DFT results

compound & system & method & remark & result \\
\hline
Ga-doped wurtzite Al0.67Sc0.33N with Ga on 8.33% of cation sites & (0001) film at +1% biaxial strain, one quasi-random Al28Sc16Ga4N48 cell, uniform polarization reversal through the layered hexagonal structure & GGA-PBEsol & - & spontaneous polarisation along c, taken as half the switched charge 102.4 μC/cm2 \\
otherwise H-terminated Ge(001)-(2×1) with a top layer of Si & reaction Cl* + H* → HCl(g) (recombinative desorption) with one atom from each of two neighbouring top atoms that aren't dimerised (SiH-Cl and SiH-H), 2.56 nm² cell & rev-vdW-DF2//r2SCAN+rVV10 & r2SCAN+rVV10 missed its lab check on barriers; a lower path may exist & E_act 1.94 eV; backward barrier from the adsorbed products 1.11 eV \\
electron-impact dissociative attachment of HfClBr3 gas forming HfClBr2 and Br⁻ & - & r2SCAN-D4//ωB97X-D3(BJ) & not checked against measurements & thermodynamic threshold (T = 0 K) 1.24 eV \\
amorphous InGaZnO4 (cooled at 3 K/ps) & O atom (neighbours Zn at 1.94 Å (which has 4 O), Zn at 1.97 Å (4 O), Zn at 2.04 Å (4 O), In at 2.08 Å (5 O); 2.96 Å from the defect) at an O vacancy holding one H (charge +1; as H on metal; the missing O was bonded to 3 In; nearest metals In at 2.1 Å, In at 2.1 Å, In at 2.2 Å, Zn at 2.9 Å and Ga at 3.4 Å) & LAK ΔSCF on r2SCAN geometries & not checked against measurements; a learned potential made the glass; without the cell's charged background, about 0.2 eV higher per unit of positive charge & O 1s binding energy relative to the average for oxygen in the defect-free film -0.09 eV \\
methyl-terminated amorphous SiO2 with residual OH (2.8 Si-CH3 and 1.4 OH per nm²), a model of SiOCH & reaction O-H* + Ir(acac)3 → O-Ir(acac)2* + Hacac (Ir(acac)3 = tris(acetylacetonato)iridium) at a full inhibitor layer of (dimethylamino)trimethylsilane (bound by SiMe3(NMe2) + H* → SiC3H9* + C2H7N; 0.7 per nm²), 1.45 nm² cell, gas at 10 Pa & transition-state theory on ωB97M-V//r2SCAN+rVV10 & not checked against measurements; crowded by its periodic images; one patch of a glass that a learned potential made; the slab may have a lower form; with estimated vibrations & Arrhenius parameter Ea for the rate constant from the adsorbed state at 250 °C 2.45 eV; log10 of the first-order rate constant for reaction of the adsorbed species, in s⁻¹, at 250 °C -13.1; base-10 logarithm of the per-site forward rate in s⁻¹ at 250 °C, assuming no reverse reaction -17.9 \\
layered hexagonal (held flat) ZnO with uncompensated vacancies on 6.25% of the O sites & stress-free, Zn48O45 cell & r2SCAN+rVV10 & not checked against measurements & energy above the wurtzite phase 123.0 meV per formula unit \\
single Cu adatom at a close-packed step on Cu(100) with Ta in every other edge site & - & GGA-PBEsol & the same calculation in r2SCAN+rVV10 missed its lab check on barriers; the added element's arrangement is assumed & Ea for hopping on the upper terrace 0.684 eV; diffusion barrier for hopping along the lower step edge 0.260 eV; activation energy for hopping down over the step edge, starting at the upper edge 0.677 eV; ES barrier for descent by hopping, E_saddle(step) − E_saddle(terrace) -0.258 eV; Eex for descent of the step (from the upper edge) 0.175 eV; saddle-point energy for step descent by exchange relative to the terrace-diffusion saddle point -0.760 eV \\
AlN(0001) surface terminated by NH2 on three quarters of the top Al and by NH3 on the remaining quarter & reaction N-H* + Hf(NMe2)4 → N-Hf(NMe2)3* + HNMe2 (Hf(NMe2)4 = tetrakis(dimethylamido)hafnium), 1.00 nm² cell & r2SCAN+rVV10 & crowded by its periodic images; the polar slab has an unscreened field & Bader charge of the reacting Hf atom at the transition state 2.44 e \\
gaseous TaHBr4 & - & ωB97X-D3(BJ) & - & total dipole moment 0.52 D \\
(010) 180° domain wall in orthorhombic Pca21 Hf0.986Si0.014O2 & with the tetragonal pattern kept and the polar layers in register, one random arrangement of 216 sites & HSE06 on r2SCAN+rVV10 geometries & not checked against measurements; the walls aren't all flat; a lower form on the path isn't counted & DW energy 284 mJ/m² \\
loss of one H atom from adsorbed RuH2(PF3) to the surface, forming RuH(PF3)* and H*, on Al-terminated RuAl(100) & - & harmonic transition-state theory on rev-vdW-DF2 & this method missed its lab check on barriers & decadic logarithm of the forward rate coefficient in s⁻¹ at 200 °C 3.7; decadic logarithm of the forward rate coefficient in s⁻¹ at 300 °C 5.5; decadic logarithm of the forward rate coefficient in s⁻¹ at 400 °C 6.7; log10 of the reverse rate constant in s⁻¹ at 300 °C, per site at unit coverages 11.1 \\
decomposition of adsorbed CH3NCH to adsorbed CH3N and adsorbed CH on Al/Ni-terminated NiAl(110) & - & r2SCAN+rVV10//rev-vdW-DF2 & the same calculation in rev-vdW-DF2 missed its lab check & activation energy from the adsorbed reactant 1.08 eV \\